Crystal & Symmetry & System & Functional & Remark & Result \\
\hline
the aqueous oxidation of the Ga-P bond of Ga(OH)2(H2O)-PH2 (a cluster model of GaP) by H2O2 & - & 4 further explicit waters, etchant at 1 mol/L, multistep oxidation & ωB97M-V/SMD//B3LYP-D4 & this method missed its lab check; includes the metal's uptake of water; the metal may hold too few waters & ΔG of the reactant complex vs. separated reactants (25 °C) -6.1 kJ mol⁻¹; first transition-state Gibbs energy referenced to infinitely separated reactants (gallium–oxygen bond formation and 2 hydrogen transfers, 25 °C) 35.4 kJ mol⁻¹; ΔG for forming the first intermediate, with the bond unbroken and a new non-water ligand on the metal, from the separate reactants at 25 °C -1.4 kJ mol⁻¹; G_rel of the 2nd TS (2 H transfers, T = 25 °C, zero at isolated reactants) 69.3 kJ mol⁻¹; G_rel of intermediate 2 after coordination of a new non-water ligand to the metal and before bond cleavage (25 °C, reference: separated reactants) 12.7 kJ mol⁻¹; free energy of the product complex with respect to the isolated reactants at 25 °C -350.8 kJ mol⁻¹ \\
the aqueous cleavage of the Hf-O bond of Hf(OH)3-OSi(OH)3 (a cluster model of a silicate of Hf) by F⁻ & - & 3 further explicit waters, etchant at 1 mol/L, a path on which the metal first binds the new group & r2SCAN-D4/SMD//B3LYP-D4 & this method missed its lab check; includes the metal's uptake of water; the metal may hold too few waters; forms with a further bridge, which can be much lower, were left out & ΔG of the reactant complex vs. separated reactants (25 °C) -58.7 kJ mol⁻¹; Gibbs energy of activation Δ‡G for TS1 measured from the isolated reactants (formation of the Hf-F bond, 25 °C) -21.9 kJ mol⁻¹ \\
reaction CH3CH2OH* → CH2CH2OH* + H* on Ru(0001) precovered with 1.3 COD per nm² & - & 1.59 nm² cell, cod: 1,5-cyclooctadiene & r2SCAN+rVV10//rev-vdW-DF2 & the same calculation in rev-vdW-DF2 missed its lab check on clean surfaces' barriers; any barrier to entering the layer is left out & transition-state energy relative to the gas-phase reactant -0.18 eV \\
Co in fcc Ir (at the Σ7 (321)[-111] STGB) & - & replacing Ir, 1.21 solute atoms per nm² & LDA + Landauer transport & the same calculation in r2SCAN missed its lab check on pure metals' clean boundaries; what a magnetic solute adds depends strongly on the functional; may not be converged & impurity-induced excess boundary resistance (resistance × area) 0.023 fΩ m²; specific resistance (resistance × area) 0.737 fΩ m²; average reflection probability R 59.9 %; Landauer conductance divided by cross-sectional area 0.8124 ×10¹⁵ S/m² \\
MoP & P-6m2 & dissolved Zn, rich limits set by the pure elements or spontaneous vacancies, ignoring other compounds & optB86b-vdW on r2SCAN geometries & not checked against measurements & Q_int (equilibrium, Mo-rich, from the most stable site) 5.34 eV; Q_int (equilibrium, P-rich, from the most stable site) 4.67 eV \\
a-InGaO (In:Ga = 1:5) & - & Ga atom (bonded to 5 O; 3.58 Å from the defect) at an O vacancy holding one H (charge +1; as H on metal; the missing O was bonded to 4 Ga; nearest metals Ga at 1.9 Å, Ga at 2.2 Å, Ga at 2.3 Å, Ga at 2.5 Å and Ga at 3.3 Å) & HSE06 on r2SCAN geometries & such values missed their lab check; a learned potential made the glass & C_Q(⁷¹Ga) -25.6 MHz \\
a 4-atom Sb cluster on monolayer MoSe2 & - & unreacted with the surface & r2SCAN+rVV10 & this method missed its lab check & E(heaped or upright) − E(flat-lying) -1.62 eV \\
α-cristobalite SiO2(101) with a single-silanol density of 4.9 nm⁻² & - & band of the O-H stretch of weakly hydrogen-bonded OH bonded to Si (the lower in wavenumber of 2 such; 2 modes per cell) at the reacting site after the step Zn-O-H* + HfCl4 → Zn-O-HfCl3* + HCl (earlier: ZnMe2 binds at O-H and loses Me as CH4, then H2O replaces the grafted group's Me with OH, releasing CH4), simulation cell of 1.6 nm² & rev-vdW-DF2 & such values missed their lab check in r2SCAN+rVV10; the product may have lower forms & intensity-weighted mean harmonic frequency 3550 1/cm \\
gallium(III) nitride (GaN) & - & complex formed by beryllium in an interstitial position and a phosphorus-for-nitrogen substitution (Be_i–P_N), charge +1, spin 1/2, about Cs symmetry, nucleus: Ga with 4 N at 1.93 to 2.02 Å, 3.74 Å from the atom with the most spin, mean of 2 alike & PBEsol on HSE06 geometries & this charge is never the stable one; the isotropic part lacks core polarization & isotropic hf interaction constant a of ⁶⁹Ga 79.6 MHz; ⁶⁹Ga anisotropic hyperfine parameter b (A∥ = a + 2b) 1.85 MHz \\
otherwise clean Ge (001)-2×1 surface with +1.5% in-plane lattice strain & - & reaction PH2* → PH* + H* (decomposition of an adsorbed fragment; the group's H moves to a surface Ge atom that is two bonds from its site, and its P atom bonds to a surface Ge atom that is two bonds from its site) at the two atoms of one dimer (Ge-PH2 and Ge-H), surface supercell of 2.64 nm² & RPBE//r2SCAN+rVV10 & r2SCAN+rVV10 missed its lab check on barriers; a state with two lone dangling bonds may have a lower, spin-polarized form; a structure isn't fully relaxed; its electronic state is in doubt; the path was followed in a higher electronic state & activation energy 1.49 eV; reverse barrier 0.75 eV \\
Si3Ge:Ga (P-4m2, [Ga] = 1.9×10²⁰ cm⁻³, 0.521% of Si sites) & - & ordered-alloy crystal, periodically repeated neutral dopant, C2v site next to 2 Si and 2 Ge, fixed undoped r2SCAN cell, no spin–orbit coupling & TASK on r2SCAN geometries & the same calculation in HSE06 missed its lab check; another form is close in energy, and other methods may prefer it & calculated doped-minus-undoped band gap difference using the host-like band edges -0.034 eV \\
3C-silicon carbide & F-43m & palladium interstitial migration, path: the lowest for long-range travel, charge +1 & r²SCAN & not checked against measurements & lowest eigenvalue of the saddle-point elastic dipole tensor relative to the orientation-averaged ground state (positive for lattice expansion) -8.3 eV; second-largest eigenvalue of the migration dipole tensor P_sad − ⟨Pgs⟩, ground state averaged over its orientations, positive sign for dilation -4.2 eV; highest principal value of the activation elastic dipole tensor (saddle point minus orientation-averaged ground state, positive for expansion) 14.7 eV \\
a-GaZnO (Ga:Zn = 2:1) & - & Ga atom (bonded to 4 O at 1.84 to 1.87 Å), pristine structure from quench run 7 & HSE06 on r2SCAN geometries & such values missed their lab check; a learned potential made the glass & C_Q(⁷¹Ga) -16.1 MHz \\
Al8SbAs7 & F-43m & palladium-for-aluminum substitution (Pd_Al), ordered alloy, 16e, local environment 3As+1Sb, average bond 2.49 Å & r²SCAN & - & Bader charge of the Pd atom in charge state +1 -0.18 e; Bader charge of the Pd atom in charge state 0 -0.19 e; Bader charge of the Pd atom in charge state -2 -0.28 e \\
a-InZnO (In:Zn = 1:5) & - & O atom (bonded to 1 In and 3 Zn; 3.01 Å from the defect) at an O vacancy holding two H (charge +2; as one H on metal and a hydroxyl; the missing O was bonded to 2 In and 2 Zn; nearest metals Zn at 1.9 Å, Zn at 1.9 Å, In at 2.6 Å, In at 2.9 Å and Zn at 3.3 Å) & HSE06 on r2SCAN geometries & such values missed their lab check; a learned potential made the glass & nuclear quadrupole coupling constant C_Q of ¹⁷O -3.08 MHz \\
the aqueous cleavage of the Si-O bond of Si(CH=CH2)(CH3)2-OSiH3 (a cluster model of a silylated oxide or low-k film) by OH⁻ & - & 3 further explicit waters, etchant at 1 mol/L, associative path & ωB97M-V/SMD//B3LYP-D4 & this method missed its lab check & gas-phase electronic term ΔE‡_gas of the Gibbs energy of activation at 25 °C -61.4 kJ mol⁻¹; continuum solvation component of the Gibbs free energy barrier at 25 °C 56.4 kJ mol⁻¹; ZPE correction to the activation free energy at 25 °C 10.4 kJ mol⁻¹; thermal enthalpy contribution to the Gibbs free energy of activation at 25 °C -2.9 kJ mol⁻¹; −TΔ‡S (25 °C) 60.9 kJ mol⁻¹ \\
clean C54-TiSi2(001) & - & surface Si atom (bonded to 2 Si and 4 Ti, and to Si of the adsorbate; 0.1 Å above the adsorbate-free surface's top heavy atom; one of 2 alike) beside intact adsorbed SiH2, surface concentration Γ = 0.64 nm⁻² & r2SCAN on r2SCAN+rVV10 geometries & the thin slab distorts; the surface is metastable, as it has a lower form & ground-state QTAIM charge of Si -0.42 e; net Bader charge of the core-ionized silicon atom, core-hole charge included -1.31 e \\
tetragonal SrTiO3 & I4/mcm & Ru on Ti's site, net spin 2 μB at charge 0 and 1 μB at charge -1 & HSE06 & the carrier changes its orbital on the way; depends on the cell's size; may include a distortion of the host itself; such barriers missed their lab check, and real ones can be far lower & Marcus barrier for electron capture in charge state 0 0.01 eV; Eb (Marcus), hole capture, q = -1 0.69 eV \\
single Pd adatom at a close-packed step of fcc Co(100) & - & - & r2SCAN+rVV10 & - & adatom energy at the step bottom relative to the terrace -0.546 eV \\
alpha-aluminium oxide & R-3c & complex formed by a calcium-for-aluminum substitution and a carbon-for-aluminum substitution (Ca_Al–C_Al), charge +1, spin 1/2, about C1 symmetry, nucleus: O with 2 Al at 1.80 to 1.83 Å and 1 Ca at 2.08 Å, with the most spin & HSE06 & a lower, rearranged state exists & Np↑ − Np↓ in the atom's PAW sphere 0.556 electrons \\
bixbyite In2O3 & Ia-3 & C on O's site next to interstitial H, net spin 0 μB at charge +3 and 1 μB at charge +2, in a metastable form at charge +3 & DD-r2SCAN & it has rearranged away from the named sites; one charge is never the lowest (negative U); the host also self-traps holes; such barriers missed their lab check, and real ones can be far lower & classical hole capture barrier at charge +2 from the configuration coordinate diagram 0.06 eV; Eb (Marcus), hole capture, q = +2 0.03 eV \\
rutile SnO2 & P42/mnm & vacancy of O, net spin 0 μB at charge +2 and 1 μB at charge +1 & DD-r2SCAN & - & offset ΔQ of the potential energy curve minima for charge states +2 and +1 3.12 amu^½ Å; largest atomic displacement between the +2 and +1 charge states 0.15 Å \\
Mg-doped m-ZrO2 (space group P21/c), 3.12 cat.% Mg, with 1.56% compensating and 1.56% uncompensated vacancies on the O sites & - & relaxed lattice parameters and positions (zero stress), one Zr31MgO62 SQS, no configurational averaging & r²SCAN & not checked against measurements & average low-frequency dielectric constant at constant strain 19.6; mean electronic dielectric constant 4.94; smallest principal component of the clamped static dielectric tensor 16.5; intermediate principal static dielectric constant at constant strain 20.5; maximum principal value of the clamped static dielectric tensor (constant strain) 21.8 \\
Ge4Se3S & P-1 & interstitial Si, an ordered alloy, with the pure elements as reservoirs & rev-vdW-DF2 with HSE06 band edges & a lower state may be missing; not checked against measurements & defect formation enthalpy with the Fermi energy at midgap 1.76 eV; lowest-formation-energy charge state at midgap -2 e \\
hafnium dioxide (HfO2) & Pca2_1 & complex formed by a tantalum-for-hafnium substitution and a silicon-for-hafnium substitution (Ta_Hf–Si_Hf), most stable geometry for each charge state & HSE06 & not checked against measurements & relaxation volume in charge state +1 with the Fermi level at the valence band maximum -2.5 Å³; relaxation volume ΔV_rel of the +1 charge state, Fermi energy at the conduction band edge -1.1 Å³; sensitivity of the defect formation energy to biaxial tensile strain in the (001) plane, charge state +1, electron chemical potential at the VBM -51 meV/%; rate of change of formation energy with axial tensile strain, stress applied along [100] only, charge +1, electron chemical potential at the valence band maximum -97 meV/% \\
AlP (F-43m) with Sn on 3.12% of the Al sites (7.6×10²⁰ cm⁻³) & - & periodic array of neutral dopants, at the undoped r2SCAN lattice & r²SCAN & the same calculation in HSE06 missed its lab check & change in the electron optical mass on including SOC (rigid bands of the undoped host filled with as many electrons) 0.0 % \\
acetic acid adsorbed on graphite(0001) & - & 0.77 intact molecules per nm² & r2SCAN+rVV10 & - & net charge of the adsorbed species by Bader partitioning -0.01 e; ΔWF on adsorption -0.06 eV \\
Ru substituting for Al at the Σ5 (310)[001] symmetric tilt grain boundary in θ-CuAl2 & - & 2.2 at/nm² of solute & r²SCAN & may include another fault beside the boundary & shortest Ru-Al contact 2.53 Å; shortest Ru-Cu contact 2.65 Å; normal expansion relative to the clean grain boundary -0.10 Å \\
rhombohedral lanthanum aluminum oxide & R-3c & arsenic interstitial migration, path: the lowest for long-range travel, charge +3 & HSE06 & rough, as the host's stress is far from linear; an unconfirmed saddle; not checked against measurements & volume of migration, defined as +∂Em/∂p -0.1 Å³; strain derivative of the migration barrier for biaxial strain in the (001) plane (tensile positive) 6 meV/%; lowest (signed) strain coefficient of the migration energy among orientations, under uniaxial tension along [100] -64 meV/%; max. dE_m/dε over orientations (uniaxial stress ∥ [100], tensile ε > 0) 121 meV/% \\
TiN(111), with a full layer of NH in the places of the next N & - & surface Ti atom (bonded to 3 N, and to O and C of the adsorbate; 0.8 Å above the adsorbate-free surface's top heavy atom) beside intact adsorbed hexafluoroacetylacetone (enol), coverage 1.08 per nm² & RPBE ΔSCF on r2SCAN+rVV10 geometries & its lab check passed, but had no case like this; an idealized termination; a bond of the surface opens & Ti 2p3/2 binding energy shift relative to the substrate peak 0.48 eV \\
the gas-phase protolysis SiCl2F2 + HF → SiClF3 + HCl & - & - & PBE0-D3(BJ)//ωB97X-D3(BJ) & - & ΔH of reaction at 298 K -48.8 kJ mol⁻¹ \\
three-N-backbonded Ga dangling bond plus SH near the interface between SiO2 and the polar faces of GaN & - & 0.7 Å into the GaN from its (0001) gallium-face interface with SiO2 (interface 1) & HISS & one site in one model; a metastable level in HSE06; a lower structure may be missing; the passivant also bonds to other atoms; a nearby site is lower; a lower state of another sort isn't counted; its depth differs with its charge; the same calculation in HSE06 missed its lab check & (+2/+1) charge transition level above the VBM of GaN 1.94 eV; (+1/0) charge transition level above the VBM of GaN 1.03 eV \\